We ran DFT (PBE) on a thin (0001)-oriented layer of VSi2 (vanadium disilicide) (≈8 Å thick, V → Ti substitution at the outermost V sites) (remark: doubtful) and found that its density of states within about 0.2 eV of the Fermi energy is 0.755 states/eV per atom.